MgPdO3 [C2/m] by HSE -> birefringence Δn (λ = 193 nm, HSE06 bands) 0.528, index of refraction at λ = 193 nm (HSE06) 1.16
cubic Cs2RbFeF6 [Fm-3m] by HSE -> birefringence Δn (λ = 193 nm, HSE06 bands) 0.000, index of refraction at λ = 193 nm (HSE06) 1.79
CsF3 [R-3m], wavelength: 193 by HSE -> birefringence Δn (λ = 193 nm, HSE06 bands) 1.482
β′-MoO3 by HSE -> birefringence Δn (λ = 193 nm, HSE06 bands) 0.837, index of refraction at λ = 193 nm (HSE06) 1.73
monoclinic BaNd2MnSeS4 [C2/m] by HSE -> birefringence Δn (λ = 193 nm, HSE06 bands) 0.066, index of refraction at λ = 193 nm (HSE06) 2.26
monoclinic CsSi8H [P2_1/m] by HSE -> birefringence Δn (λ = 193 nm, HSE06 bands) 0.209, index of refraction at λ = 193 nm (HSE06) 1.29
MgRu2O8 [P1] by HSE -> birefringence Δn (λ = 193 nm, HSE06 bands) 0.613, index of refraction at λ = 193 nm (HSE06) 2.14
kesterite Cu2ZnGeS4 [I-4] by HSE -> birefringence Δn (λ = 193 nm, HSE06 bands) 0.267, index of refraction at λ = 193 nm (HSE06) 2.51